First-principles data

We ran r²SCAN on Cd replacing Mg (Cd_Mg) (next to 3 Ir and 5 Rh) in Mg4IrRh3 (space group No. 166) (1 of 16 replaced) and found that its substitution energy is 0.9 eV.
We ran BEEF-vdW on a two-dimensional (2D) nanosheet of ZnBi2F12 and found that its electron affinity is 8.4 eV.